First-principles data

PBEsol predicts that ordered Hf₀.₅Ti₀.₅O₂ in P4̄2₁m (+1% biaxial strain parallel to (001)) has a strain normal to the (001) plane of -0.594 %.
r²SCAN predicts that B11 AuTi in P4/nmm (+1% biaxial strain parallel to (001)) has a strain normal to the (001) plane of -1.178 %.
r²SCAN gives SrCa4Ag5 in P4/mmm (+1% biaxial strain in the (001) plane) a strain normal to the (001) plane of -0.623 %.
r²SCAN predicts that Au₃Pd₄V in Fmmm (-3% biaxial strain parallel to (001)) (remark: doubtful: the cells may be in different spin or electronic states, so their differences needn't come from the stated change) has a strain normal to the (001) plane of 4.511 %.
PBEsol predicts that Fe₈V in I4/mmm (+1.5% biaxial strain parallel to (001)) (remark: doubtful) has a strain normal to the (001) plane of -1.464 %.
r²SCAN gives ordered K₃Zn₀.₅Cd₀.₅H₅ in I4̄2m (+2% biaxial strain parallel to (001)) a strain normal to the (001) plane of -1.321 %.
r²SCAN gives N₄TaZr₄ in I4/m (+3% biaxial strain parallel to (001)) a strain normal to the (001) plane of -1.414 %.
PBEsol predicts that AlCo₅Cu in I4mm (+0.8% biaxial strain parallel to (001)) has a strain normal to the (001) plane of -1.271 %.
r²SCAN predicts that Nb₅W₄ in I4/mmm (-1.5% biaxial strain parallel to (001)) has a strain normal to the (001) plane of 1.557 %.
PBEsol gives GaGeMn in P4/nmm (+2% biaxial strain parallel to (001)) a strain normal to the (001) plane of -1.173 %.
r²SCAN gives YHf2Al4 in I4/mmm (+0.8% biaxial strain in the (001) plane) a strain normal to the (001) plane of -0.548 %.
r²SCAN gives Al₈Ni₃Rh₃Ru₂ in P4/mmm (+1% biaxial strain parallel to (001)) a strain normal to the (001) plane of -0.799 %.
r²SCAN predicts that CoCuRuTi₃ in I4/mmm (+0.75% biaxial strain parallel to (001)) has a strain normal to the (001) plane of -0.873 %.
PBEsol gives BaNiP₂V in I4̄m2 (+2% biaxial strain parallel to (001)) a strain normal to the (001) plane of -1.973 %.
HSE06 predicts that Ca₄SSb₂ in I4̄2d (-0.5% biaxial strain parallel to (001)) has a strain normal to the (001) plane of 0.261 %.
r²SCAN gives CuHf₂IrTi₂ in P4/mmm (-2.4% biaxial strain parallel to (001)) a strain normal to the (001) plane of 2.916 %.
r²SCAN gives BaO₆PbTa₂ in P4/mmm (-1% biaxial strain parallel to (001)) a strain normal to the (001) plane of 0.636 %.
r²SCAN predicts that CuGaIrZn in I4̄m2 (+2.4% biaxial strain parallel to (001)) has a strain normal to the (001) plane of -3.664 %.
HSE06 gives NaNbWO6 in P-421m (-1% biaxial strain in the (001) plane) a strain normal to the (001) plane of 0.947 %.
r²SCAN predicts that Pt₃ReSi₄Y₂ in P4̄m2 (+4.5% biaxial strain parallel to (001)) has a strain normal to the (001) plane of -4.073 %.
r²SCAN gives ordered AgAl₀.₅Ga₀.₅Se₂ in I4̄ (-0.8% biaxial strain parallel to (001)) a strain normal to the (001) plane of 1.170 %.
r²SCAN gives LiPt₄Sc₅ in P4/mmm (-1.6% biaxial strain parallel to (001)) a strain normal to the (001) plane of 2.171 %.
r²SCAN predicts that MoPd₈ in I4/mmm (-0.75% biaxial strain parallel to (001)) has a strain normal to the (001) plane of 0.998 %.
r²SCAN predicts that As₂Ga₃N in I4̄m2 (-0.8% biaxial strain parallel to (001)) has a strain normal to the (001) plane of 0.781 %.
r²SCAN gives WTiO4 in I41md (+0.8% biaxial strain in the (001) plane) a strain normal to the (001) plane of -0.823 %.
PBEsol gives Cr3Al4 in I4/mmm (-0.8% biaxial strain in the (001) plane) a strain normal to the (001) plane of 0.935 %.
r²SCAN gives BaCdPt in P4/nmm (+1.2% biaxial strain parallel to (001)) a strain normal to the (001) plane of -1.591 %.
r²SCAN gives V2PdSi2 in P4/mbm (-1.5% biaxial strain in the (001) plane) a strain normal to the (001) plane of 1.965 %.
r²SCAN predicts that Hf₄PdPt in P4/mmm (+0.75% biaxial strain parallel to (001)) has a strain normal to the (001) plane of -1.016 %.
PBEsol predicts that Cu2CrGeSe4 in I-42m (+1.5% biaxial strain in the (001) plane) has a strain normal to the (001) plane of -2.380 %.
r²SCAN predicts that PdV₅ in P4/mmm (+1.6% biaxial strain parallel to (001)) has a strain normal to the (001) plane of -1.526 %.
HSE06 gives RbKCdO2 in I4mm (-3% biaxial strain in the (001) plane) a strain normal to the (001) plane of 1.936 %.